Calculated properties

LAK on r²SCAN geometries gives Se-doped 4H-SiC (P6₃mc, 3.0×10²¹ cm⁻³, 6.25% of C sites substituted) (dopants: neutral and periodic, site: hexagonal, neighbors: 4 Si, lattice: undoped r2SCAN, site symmetry: 3m, SOC: off) (remark: not checked against measurements; the structure may be peculiar to so small a cell; another form is close in energy, and other methods may prefer it) a theoretical mean height above the valence band edge of the impurity band in the forbidden gap of 1.02 eV, a theoretical bottom of the impurity band in the band gap, measured from the valence band maximum of 0.00 eV, a theoretical E_top − E_VBM for the impurity band in the gap of 1.58 eV, a proportion of in-gap impurity band states occupied by electrons of 100 %, an in-gap IB weight on Se of 10 % and a weight on the first coordination shell of Se of the impurity band (IB) within the bandgap of 37 %.
HSE06 hybrid DFT predicts that V_O–H complex near the a-La2O3/a-SiO2 interface (depth in a-La2O3 = 3.1 Å, relative to interface 1) (remark: one site in one model) has a total spin magnetisation in charge state -1 of 0.00 μB, a closest-neighbor bond length of the H atom, to La, charge state -1 of 2.369 Å, an atomic charge of H in the intrinsic atomic orbital basis, charge state -1 of -0.31 e and a highest Hirshfeld atomic spin density, on La, q = -1 of 0.13 μB.
optB88-vdW//rev-vdW-DF2 gives the reaction of adsorbed cyclo[C(O)CCH2CHCHCCHCH] with adsorbed O to adsorbed cyclo[C(O)CCHCHCHCCHCH] and OH on Rh(100) (remark: the same calculation in rev-vdW-DF2 missed its lab check) a reaction barrier referenced to the separately adsorbed reactants of 0.99 eV.
r2SCAN meta-GGA predicts that S_i migration in cubic CaF2 (path: the lowest for long-range travel, charge +2) (remark: a rival form or path lies close; not checked against measurements) has a pressure derivative of the migration barrier, dE_m/dP of 4.4 Å3, a dE_m/dε for in-plane biaxial strain, (001) plane (ε > 0 in tension, min. over orientations) of -60 meV/%, a strain derivative of the migration barrier for biaxial strain in the (001) plane (tensile positive), maximum over orientations of -17 meV/%, a min. dE_m/dε over orientations (uniaxial stress ∥ [110], tensile ε > 0) of -97 meV/% and a highest change in migration barrier per unit tensile strain over all orientations, uniaxial stress along [110] of 66 meV/%.
r²SCAN-D4//ωB97X-D3(BJ) gives gaseous Ru(CH3CH(CH3)O)F4 a relative energy of the doublet state with respect to the quartet of 53.8 kJ/mol.
r2SCAN meta-GGA gives an O atom (bonded to 2 In and 2 Ga; 3.31 Å from the defect) at an O vacancy holding one H (charge -1; as H on metal; the missing O was bonded to 1 In and 2 Ga; nearest metals Ga at 1.6 Å, In at 1.7 Å, Ga at 2.2 Å, Ga at 3.3 Å and In at 3.4 Å) in amorphous In-Ga oxide (In:Ga = 1:5) (remark: not checked against measurements; a learned potential made the glass; metals trap two of the electrons, and in HSE06 such forms are almost never as stable as charge +1; includes a lasting rearrangement of the glass; without the cell's charged background, about 0.2 eV higher per unit of positive charge; with the core hole its sign may differ) an O 1s binding energy shift in the initial-state approximation, relative to the O mean in the pristine film of 0.24 eV and an initial-state contribution to the O 1s binding energy shift, referenced to the same atom with no defect present of -0.20 eV.
r2SCAN meta-GGA gives an O atom (bonded to 2 In and 1 Ga; 2.77 Å from the defect) at an O vacancy holding one H (charge -1; as H on metal; the missing O was bonded to 2 In and 1 Ga; nearest metals Ga at 1.6 Å, In at 2.4 Å, In at 2.5 Å, Ga at 3.2 Å and Ga at 3.4 Å) in non-crystalline In-Ga oxide of metal composition In:Ga = 1:2 (remark: such values missed their lab check; a learned potential made the glass; metals trap two of the electrons, and in HSE06 such forms are almost never as stable as charge +1; includes a lasting rearrangement of the glass) a nuclear quadrupole coupling constant C_Q of ¹⁷O of 5.16 MHz and an electric field gradient asymmetry parameter of 0.73.
HSE06 on r²SCAN geometries predicts that an O atom (bonded to 3 In and 1 Zn; 3.57 Å from the defect) at an O vacancy with one H 2.9 Å away (charge -1; as H on metal; the missing O was bonded to 1 In, 1 Ga and 2 Zn; the metals nearest to the vacant site are Ga at 1.7 Å, In at 1.9 Å, Zn at 2.2 Å, Zn at 2.3 Å and In at 3.6 Å) in amorphous In-Ga-Zn oxide (In:Ga:Zn = 3:2:1) (remark: such values missed their lab check; a learned potential made the glass; it may ionize in a larger cell; metals trap two of the electrons, and in HSE06 such forms are almost never as stable as charge +1) has a nuclear quadrupole coupling constant C_Q of ¹⁷O of 2.35 MHz.
ωB97X-D3(BJ) gives the reactant complex of the gas-phase oxygen transfer IrCl(CO)2 + N2O → IrOCl(CO)2 + N2 (calculated as a singlet) a distance between the N and O atoms whose bond is broken in the reaction of 1.20 Å, a Mayer bond order (MBO) of the N–O bond cleaved during the reaction of 1.45, a separation of the iridium and oxygen atoms between which the reaction forms a bond of 2.25 Å and a Mayer bond index of the Ir-O bond that the reaction creates of 0.20.
r²SCAN-D4//ωB97X-D3(BJ) predicts that the gas-phase reaction Al(CH3CH(CH3)O)(CH3)2 + Si(NH2)(OSiH3)3 → Al(NHSi(OSiH3)3)(CH3)2 + CH3CH(CH3)OH (second reactant: a molecular model of an amino group on oxide; surface modeled: silicon oxynitride) (remark: not checked against measurements; the pair has a much lower bound form, so the molecule may stay on the site instead; the new group bends back onto the metal, which a surface may not allow) has a ΔH_r(T = 298 K) of 16.1 kJ/mol.
PBEsol ΔSCF on r²SCAN+rVV10 geometries gives an N atom (in C11H24HfN3; bonded to 2 C and Hf; accepting an H bond from O) of reacted HfCp(NMe2)3 (turned into C11H24HfN3 (with H from the slab, on Hf and O)) on hydroxylated monoclinic HfO2 (001) facet with 7.6 μ-OH groups per nm² (surface concentration Γ = 0.95 nm⁻²) (remark: its lab check passed, but had no case like this; other products may be lower) a binding energy E_b of the nitrogen 1s level with respect to the vacuum level of the surface without adsorbates (calibrated to one measured line) of 403.51 eV.
HSE06 hybrid DFT gives a Ru-for-Al substitution in corundum (Al2O3) (charge +2, spin 3/2, about C3 symmetry, nucleus: O with 3 Al at 1.91 to 2.08 Å and 1 Ru at 1.96 Å, 1.96 Å from the atom with the most spin, mean of 3 alike) a ¹⁷O HFC principal value A_ii (lowest in magnitude) of -2.01 MHz, a ¹⁷O principal hyperfine coupling constant (middle by magnitude) of 3.58 MHz, a ¹⁷O principal hyperfine coupling constant (largest in magnitude) of -7.20 MHz and a core correction A_1c to the ¹⁷O Fermi-contact hyperfine coupling of 2.62 MHz.
harmonic transition-state theory on RPBE//rev-vdW-DF2 predicts that the reaction Mo((CH3)3CN)2Cl2* → Mo((CH3)3CN)Cl2* + (CH3)3CN* on Mo(110) precovered with 5.7 CH3 per nm² (slab area 1.75 × 10⁻¹⁴ cm² per cell) (remark: a ligand has nearly left the adsorbed molecule; the barrier may be too high, as the path starts above the reactants' lowest state; may be too fast, as any rise to the separated fragments isn't counted; the reactant is unbound in this method, so this means little) has a log10 of the forward rate constant in s⁻¹ at 200 °C of -4.5, a log10 of the forward rate constant in s⁻¹ at 300 °C of -1.7 and a log10 of the forward rate constant in s⁻¹ at 400 °C of 0.3.
optB88-vdW//rev-vdW-DF2 gives the elementary step HCl* → Cl* + H* on the Al-terminated Al3Ti(110) surface bearing 11.4 pre-adsorbed Cl per nm² (slab area 1.4 × 10⁻¹⁴ cm² per cell) (remark: the same calculation in rev-vdW-DF2 missed its lab check on clean surfaces' barriers; the layer has a lower arrangement that the search missed; the surface itself rearranges; counts from the reactant's rearranged layer; the top may be too high, as its layer is in a higher form than the reactant's; may include a further rebuilding of the surface) a TS energy vs. gas-phase reactant of 0.25 eV and a transition-state energy relative to that on the clean surface, both referenced to the gas phase of 0.34 eV.
DFT (PBEsol) predicts that a kink in the close-packed type-B ledge, whose riser is a triangular microfacet, on the (111) surface of Co in Fm-3m, #225 (averaged over cobalt atoms having 9 neighbors within a 2.94 Å radius, from high-index (9 11 5) without reconstruction, 6.1 Å between kinks, terraces of width 7.1 Å) has a displacement Δz from the ideal bulk site along the outward normal of the vicinal surface of -0.05 Å, an average bond length change relative to bulk of -1.1 %, a mean energy of the filled d states (E_F set to zero) of -2.10 eV and a local magnetic moment of 1.71 μB.
RPBE//rev-vdW-DF2 gives the reaction Ir(CH2CHCHCH2)(Cp)* → Ir(CH2CHCHCH2)* + (Cp)* on Ir(211) precovered with 7.7 NH per nm² (slab area 1.82 × 10⁻¹⁴ cm² per cell) (remark: the clean surface was searched harder than the layer; the clean surface's value is doubtful) a transition-state energy relative to that on the clean surface, both referenced to the gas phase of 4.59 eV.
HSE06 hybrid DFT predicts that an Ag-for-Ge substitution in rutile GeO2 (remark: this charge state isn't settled) has a d_min(Ag–O), q = +1 of 1.94 Å, an off-center displacement of Ag (charge state +1) of 0.00 Å, a d_min(Ag–O), q = 0 of 1.94 Å, an off-center displacement of Ag (charge state 0) of 0.00 Å, a d_min(Ag–O), q = -1 of 2.04 Å and an off-center displacement of Ag (charge state -1) of 0.00 Å.
r2SCAN meta-GGA gives an unsupported 1.78-nm-thick nanosheet with (10-10) faces, made of Ti in P6_3/mmc, #194 (14 atomic planes, top and bottom Ti-terminated and truncated 0.85 Å above the next plane, [0001] transport at 300 K) (remark: not checked against measurements; magnetic here, unlike the bulk, perhaps spuriously; functionals differ widely on its moments; the density wasn't fully converged; its bands differ slightly from the self-consistent ones) a Sharvin conductance per width G_Sh/W at a Fermi-level offset of -0.2 eV of 10.5 G₀/nm, a Sharvin conductance per width G_Sh/W at a Fermi-level offset of -0.1 eV of 11.7 G₀/nm, a Sharvin conductance per width G_Sh/W at a Fermi-level offset of +0.1 eV of 14.0 G₀/nm and a Sharvin conductance per width G_Sh/W at a Fermi-level offset of +0.2 eV of 17.0 G₀/nm.
r²SCAN+rVV10 gives the band of the bend of SiH bonded to three Ru (2 modes per cell) at the reacting site after the step SiH3* → SiH2* + H* (earlier: SiH4 dissociates at its bond to H) on Ru(0001) (clean) (computational cell 1.0 nm² in area) (remark: such values missed their lab check in r2SCAN+rVV10; other bonds also changed, which the equation doesn't show; the product may have lower forms) an intensity-weighted mean harmonic frequency of 504 1/cm and a harmonic band position after H → D exchange of 367 1/cm.
r²SCAN on r²SCAN+rVV10 geometries gives a surface Zn atom (bonded to 4 O; 1.3 Å below the adsorbate-free surface's top heavy atom) beside the adsorbed product of the step O-H* + Sn(OMe)4 → O-Sn(OMe)3* + MeOH on (0001) face of wurtzite-structure ZnO after hydroxylation, carrying 5.6 OH bridges per nm² (surface concentration Γ = 0.92 nm⁻²) (remark: the slab has an unscreened polarization field; the product may have lower forms) a Bader effective charge of zinc in the ground state of 1.29 e and a final-state Bader charge of Zn, including the core-hole charge of 1.85 e.
r2SCAN meta-GGA gives Ta at the coincidence interface of Cu(111) with Ta-terminated trigonal Ta2N(0001) (solute in place of Cu, 1.0 Å away from the interface plane, areal density one solute per 0.72 nm², 13:9 cell matching, rotation angle 13.9°, Ta2N in-plane strains of -1.2% and -1.2%) (remark: not checked against measurements; an idealized interface, with no sites tried inside the Ta2N) a segregation energy ΔE_seg from a bulk Cu substitutional site (negative if bound) of -0.54 eV.
RPBE on r²SCAN geometries predicts that Ge diffusion by exchange with a vacancy in intermetallic ScAl in Pm-3m, #221 (initial configuration Ge on Sc site plus V(Sc), ground-state pair has Ge shifted to the Al site) (remark: not checked against measurements; the host rearranges differently round the pair and the lone vacancy) has a solute–vacancy binding enthalpy at 0 K (positive when the pair is bound) of 0.44 eV.
harmonic transition-state theory on RPBE//rev-vdW-DF2 predicts that the reaction NiCp2* → Ni(cyclo[CCHCHCHCH])(Cp)* + H* on Al-terminated Ni2Al3(10-11) has a log10 of the forward rate constant in s⁻¹ at 200 °C of 0.0, a log10 of the forward rate constant in s⁻¹ at 300 °C of 2.3, a log10 of the forward rate constant in s⁻¹ at 400 °C of 4.0, a log10 of the reverse reaction rate per site in s⁻¹ at unit coverages and 300 °C of -14.6 and a log10 of the reactive sticking coefficient at 300 °C of -8.8.
r²SCAN+rVV10//rev-vdW-DF2 predicts that the elementary step SiH3N(CH3)2* → SiH2N(CH3)2* + H* on the Ni/Si-terminated NiSi(111) surface precovered by 1.9 acac nm⁻² (1.54 nm² cell, acac: acetylacetonate) (remark: the same calculation in rev-vdW-DF2 missed its lab check on clean surfaces' barriers; the saddle has no imaginary mode on a rigid slab) has a TS energy vs. gas-phase reactant of -0.29 eV.